First-principles data

Compound & Space group & Case & Theory & Remark & E_f [eV/atom] & measured \\
\hline
WCrN & P4/nmm & - & PBEsol & - & -0.3 & - \\
CuRuCoNi & F-43m & - & r2SCAN & doubtful: it includes the strain energy of another functional's geometry & 0.2 & - \\
Nb3W3Zn4 & Amm2 & - & PET-OMAD-S (machine-learned potential) & - & 0.2 & - \\
Na2SbNbO6 & R-3 & - & vdW-DF-C09 & - & -2.2 & - \\
PtZrTiS6 & - & nanosheet & MACE-MPA-0 (machine-learned potential) & - & -1.0 & - \\
BaCr2O4 & Pmn21 & - & PBE+U & - & -2.6 & - \\
LaRh2InSb & I4mm & - & PBE & - & -0.6 & - \\
half-Heusler ZrCoSb & - & - & LDA & - & -0.8 & - \\
Mg3S2Se & P-6m2 & - & PET-MAD-S 1.6 (machine-learned potential) & - & -1.5 & - \\
Mg10GeBi & C2 & - & SevenNet-0 (machine-learned potential) & - & 0.0 & - \\
cubic lutetium oxide & - & - & SevenNet-l3i5 (machine-learned potential) & - & -3.7 & formation enthalpy = -1878.2 kJ/mol (298.15 K) \\
ZrSnAs2I2 & P2/m & - & PBE+D3(BJ) & - & -0.4 & - \\
ordered ZnGeSe1.5Te1.5 & Cm & - & PBE+D3(BJ) & - & -0.1 & - \\
ordered NaBr0.75Cl0.25 & Pm-3m & - & PBEsol+D3 & - & -1.8 & - \\
Zr2SSe3 & P3m1 & - & rev-vdW-DF2 & - & -1.3 & - \\
Ga2AlP2As & P3m1 & - & r2SCAN & - & -0.6 & - \\
ZrTeO4 & Cmmm & - & SevenNet-l3i5 (machine-learned potential) & - & -2.0 & - \\
Sn4S4SeTe3 & Pm & - & optB88-vdW & doubtful: it includes the strain energy of another functional's geometry & -0.2 & - \\
TaZrC & P3m1 & - & PET-OMat-S (machine-learned potential) & - & -0.6 & - \\
Ge5C7 & Cm & - & LDA & doubtful: it includes the strain energy of another functional's geometry & 0.8 & - \\
SnPbS2 & Pmn21 & - & LDA & doubtful: it includes the strain energy of another functional's geometry & -0.6 & - \\
AlGa2As3 & P3m1 & - & LDA & - & -0.4 & - \\
ordered InTe0.25Se0.5S0.25 & P3m1 & - & LDA & doubtful: it includes the strain energy of another functional's geometry & -0.4 & - \\
HfZr2GeO8 & Amm2 & - & LAK & doubtful: it includes the strain energy of another functional's geometry & -3.2 & - \\